First-principles data

RbK(N3)2 (I422)
functional: r²SCAN+SOC
magnitude of the valence-band spin splitting: 0.00 meV
conduction band spin-splitting energy: 0.00 meV

orthorhombic CsAs2Se3 (#62)
functional: r²SCAN+rVV10
average atomic basin volume of cesium from Bader analysis: 38.3 Å^3
average atomic basin volume of arsenic from Bader analysis: 22.9 Å^3
average atomic basin volume of selenium from Bader analysis: 32.9 Å^3